Calculated properties

Compound	Symmetry	Functional	Computed band gap [eV]
RaBe2H6	C2/c	HSE06 hybrid DFT	3.48
monoclinic CsHSO4	P21/c, monoclinic	HSE06 hybrid DFT	7.34
beta′-Mg9Si5	-	r2SCAN meta-GGA	0.06
triclinic Cr2XeF10	P-1, triclinic	HSE06 hybrid DFT	2.65
monoclinic Al3Nb2Ti4C3	C2/c, monoclinic	r2SCAN meta-GGA	0.00
LuGa(BO3)2	R-3	HSE06 hybrid DFT	6.88
triclinic C19H17NS2	P-1, triclinic	HSE06 hybrid DFT	4.03
hexagonal Au3Pd2Y3	P-62m, hexagonal	r2SCAN meta-GGA	0.00